hedenbergite (FeCaSi2O6) by PBE => net magnetic moment μ 0.0 μB per atom